First-principles data

breaking of the Al-P bond in a cluster model of AlP, AlCl2(H2O)-PH2, on reaction with H3PO4 in the aqueous phase, 3 further explicit waters, etchant at 1 mol/L, a path on which the metal first binds the new group
functional: r²SCAN-D4/SMD//B3LYP-D4
remark: this method missed its lab check; the vibrations don't confirm a saddle; the metal has fewer neighbors than in many solids, so may react far more easily than its film; the metal may hold too few waters; ωB97M-V's barriers on metals are below measured ones
ΔG‡(25 °C, largest rise from reactants or any earlier minimum): 38.7 kJ mol⁻¹
log10 of the Eyring rate constant per bond (s⁻¹) at 25 °C and 1 M etchant: 6.0

Si–H cleavage reaction of SiH2(OH)-H with OH⁻ in water, 3 further explicit waters, etchant at 1 mol/L, associative path
functional: ωB97M-V/SMD//B3LYP-D4
remark: this method missed its lab check
ΔG‡(25 °C, largest rise from reactants or any earlier minimum): 56.2 kJ mol⁻¹
log10 of the Eyring rate constant per bond (s⁻¹) at 25 °C and 1 M etchant: 2.9
log_10 of the per-bond second-order Eyring rate constant (M⁻¹ s⁻¹) at 25 °C in the dilute limit: 5.0

reaction in water in which H2O2, acting with HF, oxidizes the Ge–Si bond of GeH(SiH3)2-SiH3 (a molecular model of SiGe), 3 further explicit waters, etchant at 1 mol/L, its parts already together, multistep oxidation
functional: ωB97M-V/SMD//B3LYP-D4
remark: this method missed its lab check; ωB97M-V's barriers for Ge and SiGe are far above those from measured etch rates
ΔG‡(25 °C, largest rise from reactants or any earlier minimum): 126.3 kJ mol⁻¹
log10(k_Eyring/s⁻¹) per bond at 25 °C with 1 mol/L pre-associated etchant: -9.3

breaking of the W-O bond in a cluster model of WO3, WO2(OH)-OWO2OH, on reaction with HF in the aqueous phase, 2 further explicit waters, etchant at 1 mol/L, a path on which the metal first binds the new group
functional: ωB97M-V/SMD//B3LYP-D4
remark: this method missed its lab check; a lower path may exist; rough, as its top isn't a saddle; the metal has fewer neighbors than in many solids, so may react far more easily than its film; the metal may hold too few waters; ωB97M-V's barriers on metals are below measured ones; forms with a further bridge, which can be much lower, were left out
ΔG‡(25 °C, largest rise from reactants or any earlier minimum): 46.0 kJ mol⁻¹
log10 of the Eyring rate constant per bond (s⁻¹) at 25 °C and 1 M etchant: 4.7

the aqueous cleavage of the Si-O bond of Si(OSiH3)F2-OSiH3 (a cluster model of SiO2) by HF2⁻, no further explicit waters, etchant at 1 mol/L, associative path
functional: PBE0-D3(BJ)/SMD//B3LYP-D4
remark: this method missed its lab check; with so few waters the barrier may be far off
ΔG‡(25 °C, largest rise from reactants or any earlier minimum): 69.0 kJ mol⁻¹
log10 of the Eyring rate constant per bond (s⁻¹) at 25 °C and 1 M etchant: 0.7

Ge(SiH3)(OH)F–SiH3 + H2O (aqueous Ge–Si cleavage, SiGe cluster model), 3 further explicit waters, in pure water, an alternative to the lowest path found, direct path with no adduct
functional: r²SCAN-D4/SMD//B3LYP-D4
remark: this method missed its lab check; ωB97M-V's barriers for Ge and SiGe are far above those from measured etch rates
ΔG‡(25 °C, largest rise from reactants or any earlier minimum): 145.1 kJ mol⁻¹

the aqueous cleavage of the Si-O bond of Si(CH3)F2-OSiH3 (a cluster model of a low-k organosilicate) by acid hydrolysis with H3O⁺, 3 further explicit waters, etchant at 1 mol/L, an alternative to the lowest path found, associative path
functional: PBE0-D3(BJ)/SMD//B3LYP-D4
remark: this method missed its lab check; probably too high, as the hydronium must stay beside the bond
ΔG‡(25 °C, largest rise from reactants or any earlier minimum): 95.9 kJ mol⁻¹

HF2⁻ attack with Si–N bond breaking at the SiF2-NH site of a SiF2NH(SiH2NH)3 ring cluster representing silicon nitride in aqueous medium, 3 further explicit waters, etchant at 1 mol/L, an alternative to the lowest path found, associative path
functional: LC-ωPBE-D3(BJ)/SMD//B3LYP-D4
remark: this method missed its lab check; ωB97M-V's Si-N barriers are far below those from measured etch rates
ΔG‡(25 °C, largest rise from reactants or any earlier minimum): 37.2 kJ mol⁻¹

H3PO4-induced rupture of the Si-O linkage in the Si(CH2CH2CF3)(OH)2-OSiH3 cluster (a model of a low-k film or a silane monolayer) in aqueous solution, 3 further explicit waters, etchant at 1 mol/L, an alternative to the lowest path found, associative path
functional: PBE0-D3(BJ)/SMD//B3LYP-D4
remark: this method missed its lab check
ΔG‡(25 °C, largest rise from reactants or any earlier minimum): 78.1 kJ mol⁻¹

reaction of H3O⁺(aq) with the ZnS model cluster Zn(OH)(H2O)2-SH that hydrolyzes the Zn–S bond, 3 further explicit waters, etchant at 1 mol/L, hydrolysis
functional: LC-ωPBE-D3(BJ)/SMD//B3LYP-D4
remark: this method missed its lab check; the metal has fewer neighbors than in many solids, so may react far more easily than its film; the metal may hold too few waters; ωB97M-V's barriers on metals are below measured ones
ΔG‡(25 °C, largest rise from reactants or any earlier minimum): 65.0 kJ mol⁻¹
log10 of the Eyring rate constant per bond (s⁻¹) at 25 °C and 1 M etchant: 1.4

reaction of H3O⁺(aq) with the SiGe model cluster GeH(OH)2-SiH3 that hydrolyzes the Ge–Si bond, 3 further explicit waters, etchant at 1 mol/L, an alternative to the lowest path found, direct path with no adduct
functional: LC-ωPBE-D3(BJ)/SMD//B3LYP-D4
remark: this method missed its lab check; probably too high, as the hydronium must stay beside the bond; ωB97M-V's barriers for Ge and SiGe are far above those from measured etch rates
ΔG‡(25 °C, largest rise from reactants or any earlier minimum): 222.8 kJ mol⁻¹

NH3-assisted aqueous reaction Si(NH2)2(OH)-OSiH3 + H2O (Si–O cleavage, Si oxynitride cluster model), 3 further explicit waters, etchant at 1 mol/L, a second alternative to the lowest path found, associative path
functional: r²SCAN-D4/SMD//B3LYP-D4
remark: this method missed its lab check
ΔG‡(25 °C, largest rise from reactants or any earlier minimum): 76.5 kJ mol⁻¹

the aqueous cleavage of the In-O bond of In(OH)2(H2O)-OZn(OH)(H2O)2 (a cluster model of an oxide of In, Ga, Zn or Sn, such as IGZO or ITO) by HF, 3 further explicit waters, etchant at 1 mol/L, an alternative to the lowest path found, a path on which the metal first binds the new group
functional: r²SCAN-D4/SMD//B3LYP-D4
remark: this method missed its lab check; the metal has fewer neighbors than in many solids, so may react far more easily than its film; the metal may hold too few waters; ωB97M-V's barriers on metals are below measured ones; forms with a further bridge, which can be much lower, were left out
ΔG‡(25 °C, largest rise from reactants or any earlier minimum): 44.7 kJ mol⁻¹

reaction in water in which H2O2, acting with HF, oxidizes the Ge–Si bond of Ge(SiH3)3-SiH3 (a molecular model of SiGe), 3 further explicit waters, etchant at 1 mol/L, its parts already together, multistep oxidation
functional: ωB97M-V/SMD//B3LYP-D4
remark: this method missed its lab check; ωB97M-V's barriers for Ge and SiGe are far above those from measured etch rates
ΔG‡(25 °C, largest rise from reactants or any earlier minimum): 118.5 kJ mol⁻¹
log10(k_Eyring/s⁻¹) per bond at 25 °C with 1 mol/L pre-associated etchant: -8.0

combined attack of HF and H3O⁺ on a Ti(OH)3-OTi(OH)3 cluster representing TiO2 with Ti–O bond rupture in aqueous medium, 3 further explicit waters, etchant at 1 mol/L, its parts already together, a path on which the metal first binds the new group
functional: ωB97M-V/C-PCM//B3LYP-D4
remark: this method missed its lab check; rough, as its top isn't a saddle; the metal has fewer neighbors than in many solids, so may react far more easily than its film; the metal may hold too few waters; ωB97M-V's barriers on metals are below measured ones; forms with a further bridge, which can be much lower, were left out
ΔG‡(25 °C, largest rise from reactants or any earlier minimum): 81.4 kJ mol⁻¹
log10(k_Eyring/s⁻¹) per bond at 25 °C with 1 mol/L pre-associated etchant: -1.5

the aqueous cleavage of the Si-N bond of Si(CH2SiH3)(OH)2-NHSiH3 (a cluster model of SiCN) by F⁻ with NH4⁺, 3 further explicit waters, etchant at 1 mol/L, its parts already together, associative path
functional: r²SCAN-D4/SMD//B3LYP-D4
remark: this method missed its lab check; ωB97M-V's Si-N barriers are far below those from measured etch rates
ΔG‡(25 °C, largest rise from reactants or any earlier minimum): 48.1 kJ mol⁻¹
log10(k_Eyring/s⁻¹) per bond at 25 °C with 1 mol/L pre-associated etchant: 4.4